Calculated properties

a-In0.7Ga0.16W0.14O1.71 was studied in r2SCAN+rVV10 (remark: a learned potential made the glass), where its ρ equals 6.692 g/cm^3, its Young's modulus equals 95.7 GPa, its average number of nearest neighbors per cation equals 5.46, its mean bond length equals 2.080 Å and its formation energy per atom (E_form) equals -1.90 eV per atom. a-Ge0.38Te0.29Se0.33 was studied in r2SCAN+rVV10 (remark: a learned potential made the glass), where its ρ equals 4.830 g/cm^3, its Young's modulus equals 21.2 GPa, its CN_avg equals 2.77, its mean bond length equals 2.518 Å and its formation energy per atom (E_form) equals -0.0719 eV per atom.